Simulation summary

Within PET-MAD-S 1.6 (machine-learned potential), Ir₅MoV₄ (P4/mmm) is found to have a lowest optical phonon frequency at Γ (imaginary shown as negative) of 49.65 cm^-1.